Calculated properties

compound	symmetry	system	method	remark	surface energy γ [J m-2]
Ga16Ir7Sc6	Fm-3m	(100) face	DFT-r2SCAN	-	1.44
Al2InN3	Cmc21	(310) face	r2SCAN+rVV10	-	2.26
Zn4Hg4Mg7GeS16	I-4	(100) face	DFT-r2SCAN	-	0.45
YNiB4	I4/mmm	(111) surface, no spin	r2SCAN+rVV10	-	2.21
NaLi2Sb	Fm-3m	(111) surface	r2SCAN+rVV10	may be polar	0.76
GaMgLa	P-62m	(21-31) face	DFT-r2SCAN	-	1.05
wurtzstannite ZnCu2GeS4	-	(110) face	r2SCAN+rVV10	-	0.50
Cd3Rh2Mg3	R3m	(10-17) face	DFT-r2SCAN	-	1.01